DFT (PBEsol) gives Zr4MoAl3 (space group I4/mmm, no. 139) (remark: doubtful: it relaxed to a cell whose proportions differ from the given one's by over 8%) an average DOS within approximately ±0.2 eV of the Fermi level of 0.557 states/eV per atom, a VRH shear modulus G of 44.33 GPa, a Hill Young's modulus EH of 118.6 GPa, an elastic constant C11 of 179.6 GPa, an elastic constant C12 of 68.19 GPa and an elastic constant C13 of 116.6 GPa.

r2SCAN meta-GGA predicts that Tl2LiIrCl6 (space group I4/m, no. 87) (remark: without LO-TO splitting) has a maximum zone-center phonon frequency (no LO-TO splitting) of 332 cm^-1.

B1WC gives MoCl6 (space group R-3) (at 8 GPa) a theoretical direct band gap of 1.412 eV.

HSE06 hybrid DFT gives ordered Mg0.5Cd0.5Se (space group Cm, no. 8) a Cd–neighbour distance averaged over the 4 closest atoms of 2.658 Å and a Mg–neighbour distance averaged over the 4 closest atoms of 2.580 Å.

DFT (PBEsol) predicts that Mg2Cu3As (space group R-3m, no. 166) (remark: without LO-TO splitting) has a maximum zone-center phonon frequency (no LO-TO splitting) of 292 cm^-1.

rSCAN gives Ga2Sb (space group P63/mmc, no. 194) a theoretical band-gap energy of 0.0 eV.

r2SCAN meta-GGA predicts that inverse Heusler Mn2RuSn ((111) biaxial strain, ε∥ = -1.5%, ε⊥ = 0) (remark: without LO-TO splitting) has a maximum zone-center phonon frequency (no LO-TO splitting) of 255 cm^-1.

LC-ωPBE predicts that zinc-blende Si0.5Ge0.5 has a theoretical direct band gap of 7.895 eV.

EAM (force field) predicts that Co2PtNi (space group I4/mmm) (-3% biaxial strain in the (100) plane, other dimensions held) (remark: without LO-TO splitting) has a maximum zone-center phonon frequency (no LO-TO splitting) of 316 cm^-1.

DSH predicts that ZnSiN2 (space group R-3m, no. 166) has a theoretical direct band gap of 4.694 eV.

r²SCAN+rVV10+SOC gives CdLuAlSe3Te (space group P1, no. 1) (remark: doubtful: it includes the strain energy of another functional's geometry) a heat of formation of -1.1 eV per atom.

mBEEF gives RuPt2AgAl2 (space group P-4m2) a cell volume per atom of 17 Å³/atom.

r2SCAN meta-GGA predicts that ordered Si1.5Ge1.5N4 (space group R-3m, no. 166) (remark: without LO-TO splitting) has a maximum zone-center phonon frequency (no LO-TO splitting) of 928 cm^-1.

As measured, BiTaO4 (phase not stated) has a static permittivity of 43.5 (ceramic, microwave frequency). r2SCAN meta-GGA predicts that BiTaO4 (space group C2/c) has a static εr of 56.

MACE-MPA-0 (machine-learned potential) gives ordered In0.75Ga0.25As0.25Sb0.75 (space group R3m, no. 160) a heat of formation of -0.1 eV per atom.

DFT (PBEsol) predicts that ordered InAs0.5P0.5 (space group Cm, no. 8) has a maximum zone-centre vibrational frequency of the computational cell of 308.9 cm^-1 and an InP–InAs mixing energy (P63mc endmembers as reference) of 5.854 meV atom⁻¹.

DFT-LDA predicts that MoSSe (space group P21/m, no. 11) (at the lattice parameters of SnSSe) has a magnetization M of 0.0 μ_B/atom.

r2SCAN meta-GGA gives Sc2C (space group R-3m, no. 166) an average DOS within approximately ±0.2 eV of the Fermi level of 0.619 states/eV per atom, an average electron speed at the Fermi level of 1.820 10⁵ m/s, a VRH shear modulus G of 51.43 GPa, a Hill Young's modulus EH of 128.8 GPa, an elastic constant C11 of 215.3 GPa and an elastic constant C12 of 58.80 GPa.

r2SCAN meta-GGA predicts that Nb3Co2Ga3 (space group P-62m) has a magnetization M of 0.3 μ_B/atom.

r2SCAN meta-GGA predicts that ordered LiGaS0.5Te1.5 (space group C2, no. 5) has a heat of formation of -0.8 eV per atom.

PBEsol+U gives DyYV2O8 (space group I-4m2, no. 119) a magnetization M of 0.4 μ_B/atom.

TM predicts that FeIr3 (space group P4/mmm, no. 123) (biaxial ε∥ = +3.6%, (110) plane) has a cell volume per atom of 14 Å³/atom.

AM05 predicts that Ta2Ir (space group I4/mmm) has a heat of formation of -0.3 eV per atom.

DD-RSH-CAM+SOC gives Ba2Ag5SbSe5S (space group Cm, no. 8) a theoretical direct band gap of 1.722 eV.

As measured, unstrained YNi2B2C (body-centered tetragonal, I4/mmm) has a = 3.53, c = 10.57 Å (single crystal, x-ray diffraction). r2SCAN meta-GGA gives YNi2B2C (space group I4/mmm) (+2.4% biaxial strain in the (100) plane) a unit-cell parameter c of 10.66 Å, a density ρ of 6.039 g/cc, a mean nearest-neighbour distance of 1.860 Å, a distance from yttrium to the closest atom in its first coordination shell of 2.489 Å, a longest Y–X distance (X = first-shell neighbor) of 2.489 Å and a lattice strain Δd/d0 of the (100) planes of -2.372 %.

r2SCAN meta-GGA gives Li2LaBiTe4 (space group P2/m, no. 10) (at the lattice parameters of Li2YBiTe4) (remark: without LO-TO splitting) a maximum zone-center phonon frequency (no LO-TO splitting) of 216 cm^-1.

DFT-LDA gives AlB5N6 (space group P3m1, no. 156) a theoretical band-gap energy of 3.3 eV.

M06 predicts that ordered Ga0.75Al0.25As0.5P0.5 (space group Pmm2, no. 25) has a theoretical direct band gap of 2.609 eV.

r2SCAN meta-GGA predicts that ordered FeSi0.5Ge0.5 (space group P4/mmm, no. 123) has an average DOS within approximately ±0.2 eV of the Fermi level of 0.145 states/eV per atom, a VRH shear modulus G of 87.39 GPa, a Hill Young's modulus EH of 233.6 GPa, an elastic constant C11 of 348.4 GPa, an elastic constant C12 of 229.3 GPa and an elastic constant C13 of 135.6 GPa.

r²SCAN+SOC predicts that Nb2Pt (space group I4/mcm) (+1.6% biaxial strain in the (001) plane) has an average DOS within approximately ±0.2 eV of the Fermi level of 0.836 states/eV per atom, an energy difference ΔE with respect to the unstrained lattice of 12.25 meV atom⁻¹ and a half-trace of the in-plane stress tensor (compression negative) of 6.818 GPa.

DFT (PBEsol) gives CrNb2CN2 (space group Immm, no. 71) a compression modulus of 291 GPa.

HSE06 hybrid DFT predicts that CoIrF6 (space group R-3, no. 148) (at 3 gigapascals) (remark: doubtful) has a theoretical band-gap energy of 1.7 eV.